Simulation summary

At the r²SCAN+rVV10 level, trigonal PtP2O6F2 (P-3) shows an upper limit of the phonon spectrum of 1200 1/cm, a frequency of the uppermost LO branch as q → 0 of 1187 1/cm, an average phonon wavenumber of 503 1/cm, a ΘD from the first moment of the phonon DOS of 965 K, a largest gap in the vibrational density of states (VDOS) of 235 1/cm and an E_ZPE of 93.6 meV/atom. At the r²SCAN+rVV10 and r²SCAN level, monoclinic palladium(II) bromide (C2/c) shows a Fröhlich polaron constant α of conduction electrons of 0.170, an electron polaron binding energy Ep of 4.1 meV, an electron-polaron mass m_pol of 0.63 m₀, a hole polaron coupling constant (Froehlich alpha) of 0.269, a polaron binding energy for holes of 6.7 meV and a polaron effective mass mp* (holes) of 1.7 m₀. At the HSE06 + spin-orbit coupling level, negative charge carriers (e⁻) in monoclinic PbTi(PO4)2 (C2/c) shows a (PF/τ)_max (300 K) of 12 ×10¹⁰ W/(m K² s), a (PF/τ)_max (600 K) of 16 ×10¹⁰ W/(m K² s) and a (PF/τ)_max (900 K) of 16 ×10¹⁰ W/(m K² s). According to HSE06 + spin-orbit coupling, holes in Cd2UO5 (C2/c) has a Seebeck coefficient S at T = 900 K and doping concentration 1e+18 cm⁻³ of 787 μV K⁻¹, a Seebeck coefficient S at T = 900 K and doping concentration 1e+19 cm⁻³ of 588 μV K⁻¹, a Seebeck coefficient S at T = 900 K and doping concentration 1e+20 cm⁻³ of 390 μV K⁻¹ and a Seebeck coefficient S at T = 900 K and doping concentration 1e+21 cm⁻³ of 193 μV K⁻¹. At the r2SCAN level, SrTaO3 (Pnma) (at 300 K) (remark: metallic, and in good metals electrons carry most of the heat; the lattice part leaves out scattering by electrons, so may be too high) shows a κph ∥ a of 5.8 W m⁻¹ K⁻¹, a κph ∥ b of 6.0 W m⁻¹ K⁻¹ and a c-axis lattice thermal conductivity of 5.9 W m⁻¹ K⁻¹. According to r²SCAN+rVV10 and r²SCAN, rhombohedral La2GeI2 (R-3m) has a position of the strongest infrared absorption band of 120 1/cm, an intensity of the strongest infrared line of 1613 km/mol, a total IR intensity of 2053 km/mol and a highest polar LO phonon frequency of 194 1/cm. According to r²SCAN+U, γ-Fe2WO6 (at 300 K) has a Λ_median of heat-carrying phonons of 44 nm, a thermal-conductivity-weighted median phonon group velocity of 3.1 km/s and a κ-weighted median phonon relaxation time of 9.2 ps. According to r2SCAN, Ag2ZnSiO4 (I-4) has a highest polar LO phonon frequency of 947 1/cm. According to r2SCAN, monoclinic Mg3HfZr2N6 (C2/m) has an rms atomic displacement of magnesium per Cartesian direction at 298 K of 0.074 Å, an rms atomic displacement of hafnium per Cartesian direction at 298 K of 0.055 Å, an rms atomic displacement of zirconium per Cartesian direction at 298 K of 0.056 Å and an rms atomic displacement of nitrogen per Cartesian direction at 298 K of 0.062 Å. At the r²SCAN+U+rVV10 level, monoclinic Fe(NH3)2C2O4 (C2/c) (remark: without LO-TO splitting) shows a highest optical phonon frequency at Γ of 3487 1/cm. At the r²SCAN + spin-orbit coupling level, valence-band holes in M'-type lutetium tantalate shows a (PF/τ)_max (300 K) of 10 ×10¹⁰ W/(m K² s), a (PF/τ)_max (600 K) of 22 ×10¹⁰ W/(m K² s) and a (PF/τ)_max (900 K) of 27 ×10¹⁰ W/(m K² s). According to HSE06 + spin-orbit coupling, negative charge carriers (e⁻) in monoclinic ScGaAl2O6 (C2/c) has a Seebeck coefficient S at T = 300 K and doping concentration 1e+18 cm⁻³ of -384 μV K⁻¹, a Seebeck coefficient S at T = 300 K and doping concentration 1e+19 cm⁻³ of -194 μV K⁻¹ and a Seebeck coefficient S at T = 300 K and doping concentration 1e+20 cm⁻³ of -62 μV K⁻¹. At the r2SCAN level, trigonal Zn4V2O9 (P-3c1) shows an electronic contribution to the dielectric constant of 6.13, an ionic contribution to the dielectric constant of 22.2, a refractive index of 2.48, an optical anisotropy Δn of 0.137, a reflectivity below the band gap of 0.180 and an electronic part of the polarisability (αel) of 22.7 Å³ per formula unit. According to HSE06 + spin-orbit coupling, hexagonal La2Zn6Ge3 (P-62m) has an undoped electrical conductivity over relaxation time along the a axis at 300 K of 42 ×10¹⁸ per Ω m s, an undoped electrical conductivity over relaxation time along the a axis at 600 K of 44 ×10¹⁸ per Ω m s, an undoped electrical conductivity over relaxation time along the a axis at 900 K of 48 ×10¹⁸ per Ω m s, a ratio of c-axis electrical conductivity to relaxation time at 300 K without doping of 58 ×10¹⁸ per Ω m s, a ratio of c-axis electrical conductivity to relaxation time at 600 K without doping of 63 ×10¹⁸ per Ω m s and a ratio of c-axis electrical conductivity to relaxation time at 900 K without doping of 71 ×10¹⁸ per Ω m s. According to r²SCAN + spin-orbit coupling, negative charge carriers (e⁻) in trigonal Sr3TeS2 (P-3m1) has a Seebeck coefficient S at T = 900 K and doping concentration 1e+18 cm⁻³ of -637 μV K⁻¹, a Seebeck coefficient S at T = 900 K and doping concentration 1e+19 cm⁻³ of -439 μV K⁻¹, a Seebeck coefficient S at T = 900 K and doping concentration 1e+20 cm⁻³ of -246 μV K⁻¹ and a Seebeck coefficient S at T = 900 K and doping concentration 1e+21 cm⁻³ of -84 μV K⁻¹. According to r2SCAN, orthorhombic titanium diphosphide (Pnma) has an Eliashberg coupling constant λ of 0.23, a percentage of the electron-phonon coupling constant λ from the three lowest branches of 15 %, a Tc of 0.00 K, a superconducting critical temperature Tc (anisotropic calculation) of 0.00 K, an electronic specific heat coefficient γ including electron-phonon enhancement of 1.7 mJ/(K² mol of formula units) and an electronic density of states N(EF) for both spin directions of 0.19 per eV per atom. According to r2SCAN, C49-titanium disilicide has a mean Ti on-site force constant of 221 N/m and a mean Si on-site force constant of 168 N/m. At the r²SCAN+rVV10 level, Hg3Te2S (Cmc21) shows a formation energy of -0.16 eV/atom. According to r²SCAN + spin-orbit coupling, valence-band holes in tetragonal Al2BiAs (I-42d) (remark: The undoped crystal's own electrons and holes change the coefficient by 10 μV/K or more up to 10¹⁸ per cm³ at 900 K, and the second set's often at heavier doping and lower temperature too. Those values hang on the gap, and on giving electrons and holes the same relaxation time. r2SCAN usually makes a gap too narrow. HSE06 gives these bands a gap of 1.08 eV) has a Seebeck coefficient S at T = 300 K and doping concentration 1e+18 cm⁻³ of 404 μV K⁻¹, a Seebeck coefficient S at T = 300 K and doping concentration 1e+19 cm⁻³ of 229 μV K⁻¹, a Seebeck coefficient S at T = 300 K and doping concentration 1e+20 cm⁻³ of 103 μV K⁻¹ and a Seebeck coefficient S at T = 300 K and doping concentration 1e+21 cm⁻³ of 33 μV K⁻¹. According to HSE06 + spin-orbit coupling, monoclinic AgPdO2 (P2/m) has an intrinsic electron or hole concentration at 600 K of 1.4e+15 per cm³ and an intrinsic electron or hole concentration at 900 K of 1.5e+17 per cm³. At the r²SCAN and r²SCAN+rVV10 level, stannite Cu2ZnSiTe4 shows a highest polar LO phonon frequency of 358 1/cm. According to r²SCAN+U, orthorhombic MnGeO4 (Cmmm) has a mean Mn on-site force constant of 473 N/m, a mean Ge on-site force constant of 398 N/m and a mean O on-site force constant of 283 N/m. At the r²SCAN+U level, FeTa2O6 (P42/mnm) shows a percent change in lattice parameter a per 1% change in volume of 0.38 and a percent change in lattice parameter c per 1% change in volume of 0.25. According to HSE06 + spin-orbit coupling, valence-band holes in rhombohedral ordered BaSe0.5S0.5 (R-3m) has a Seebeck coefficient S at T = 900 K and doping concentration 1e+18 cm⁻³ of 754 μV K⁻¹, a Seebeck coefficient S at T = 900 K and doping concentration 1e+19 cm⁻³ of 556 μV K⁻¹, a Seebeck coefficient S at T = 900 K and doping concentration 1e+20 cm⁻³ of 361 μV K⁻¹ and a Seebeck coefficient S at T = 900 K and doping concentration 1e+21 cm⁻³ of 184 μV K⁻¹.